DFT results

With mBEEF, we obtain for Ge2H8NO2P in P21/c a calculated smallest direct gap of 3.856 eV.
With DFT (PBEsol), we obtain for B8 barium monoxide (on the lattice of RaO) a calculated smallest direct gap of 2.479 eV. Experiment gives unstrained BaO (NaCl type, Fm-3m) a smallest direct gap of 3.98 eV (single crystal, 2 K, direct gap at X point).
Calculations on CsCaBiBr6 in P-31c with DFT (r2SCAN) yield a calculated smallest direct gap of 4.122 eV.
Calculations on Pb2AlTaO6 in P4/mmm with MS2 yield a calculated smallest direct gap of 1.498 eV.
With r2SCAN+D3(BJ), we obtain for H5NCl2 in Imm2 a calculated smallest direct gap of 6.195 eV.
Calculations on KCuH3 in I4/mmm (on the lattice of KAuH3) with DFT (PBEsol) yield a calculated smallest direct gap of 1.095 eV.
Calculations on Ag3AuO6 in P1 with hybrid DFT (HSE06) yield a calculated smallest direct gap of 1.865 eV.
Calculations on CdHg3Te4 in I-42m (+1% biaxial strain in the (100) plane) with hybrid DFT (HSE06) yield a calculated smallest direct gap of 0.224 eV, an energy relative to the unstrained cell of 1.220 meV/atom and a mean in-plane stress, positive in tension of 0.498 GPa.
Calculations on CdZn3S3Se in Cm with evGW0@r2SCAN yield a calculated smallest direct gap of 2.978 eV.
With hybrid DFT (HSE06), we obtain for LaCrO3 in R-3c a calculated smallest direct gap of 4.484 eV and a largest spin moment on one atom of 2.794 μB. Measurements on LaCrO3 (orthorhombic, Pnma) find an optical gap of 3.4 eV (optical measurement). Measurements on LaCrO3 (perovskite, Pnma) find an ordered moment of 2.8 μB (for Cr).
Calculations on rhombohedral bismuth(III) telluride with HLE17 yield a calculated smallest direct gap of 0.788 eV. As measured, it has a smallest direct gap of 0.18 eV.
Calculations on C6F6 in P21/c with optB86b-vdW yield a calculated smallest direct gap of 3.300 eV.